When wurtz-stannite Ag<sub>2</sub>S<sub>4</sub>SiZn ((001) biaxial strain, ε = +1%) is calculated with PET-OMat-S (machine-learned potential), the E(ε) − E(0) is 1.377 meV per atom and the mean biaxial stress (tension positive) is 1.022 GPa.